Relaxed structures from a DFT study of the aqueous oxidation of the Si-H bond of SiH(SiH3)2-H (a cluster model of silicon) by H2O2; 3 further explicit waters

They can include metastable forms and fragments. Learned potentials proposed many of the starting structures.

An intermediate (16 H, 5 O and 3 Si atoms, singlet), relaxed in B3LYP-D4 in a continuum of water:
24
pbc="F F F"
Si -0.474 -0.523 3.919
Si 0.014 -0.439 1.556
Si -1.25 1.476 1.074
H 1.495 -0.287 1.672
O -0.293 -0.758 -1.463
O 0.743 -0.44 -0.479
O -0.238 1.219 -3.011
O 1.714 1.953 -1.298
O 0.615 -2.801 -2.676
H -1.913 -0.809 4.221
H -0.173 0.752 4.648
H 0.294 -1.576 4.66
H -0.571 -1.757 1.19
H -0.471 2.681 1.48
H -1.628 1.653 -0.353
H -2.51 1.494 1.873
H 0.06 -1.594 -1.959
H 2.626 1.863 -1.612
H -0.321 0.05 -2.14
H 0.485 1.708 -2.538
H -1.033 1.769 -2.915
H 1.466 1.058 -0.938
H 1.389 -3.162 -2.212
H -0.026 -3.53 -2.701
